Calculated properties

Formula, Symmetry, Case, Method, Remark, Result
Mg2Ga, P-62m, "(10-10) surface, 20.1 Å film", v2-sregTM, doubtful, electron work function 3.89 eV
La2NiSb, #62, "(010) surface plane, 6.7 Å thick layer", DFT-HSE06, doubtful: it includes the strain energy of another functional's geometry, surface energy σ 1.04 J/m^2